| formula | symmetry | method | remark | energy of mixing from Rb2NbSeCl5 and Rb2NbSeBr5 in the I4mm structure [meV/atom] |
|---|---|---|---|---|
| Rb₂NbSeBr₃Cl₂ | Fmm2 | HSE06 | doubtful: it includes the strain energy of another functional's geometry | -2.296 |